{"formula": "β-Ga2O3 (space group C2/m) doped with 3.2×10²¹ cm⁻³ Ta (8.33% substitution on the Ga sublattice)", "case": "periodic neutral impurity centers, 6 O in the first coordination shell, pristine r2SCAN lattice vectors, non-SOC calculation", "xc": "r2SCAN", "remark": "not checked against measurements; dopant states pin the Fermi level, so the carrier count is an estimate", "mean energy of the second-lowest majority-spin Ta d level in the conduction band (above the valence band edge) [eV]": 4.86, "bottom of the second-lowest majority-spin Ta d level in the conduction band (above the valence band edge) [eV]": 4.46, "top of the second-lowest majority-spin Ta d level in the conduction band (above the valence band edge) [eV]": 5.14, "filling of the second-lowest majority-spin Ta d level in the conduction band [%]": 17, "share on Ta of the second-lowest majority-spin Ta d level in the conduction band [%]": 70}